Calculated properties

We ran DFT-PBEsol on a Cd dopant on an Al site (Cd$_\text{Al}$) in Al$_{2}$Pd$_{4}$YLa [P$\bar{6}$m2] (1 in 8) and found that its substitution energy E$_{sub}$ is 0.93 eV. When the (101) surface of Nb4VMn5 [P4/mmm] (8.8 Å film) is calculated with r²SCAN+rVV10, the work function Φ is 3.84 eV. We ran DFT-PBEsol on IrAsTe (001) [P2$_{1}$/c] (9.3 Å film) (remark: doubtful: the gap is so narrow that the bands may be crossed or inverted) and found that its calculated minimum vertical band gap is 0.093 eV. When Ca6RuO8 [Fm-3m] is calculated with vdW-DF-C09, the electronic DOS in a window of about ±0.4 eV centered on the Fermi energy is 0.267 states/eV per atom, the electron spin polarization in an energy window around E$_{F}$ is -93.71 % and the largest local spin magnetic moment μ$_{spin}$ is 1.386 μB.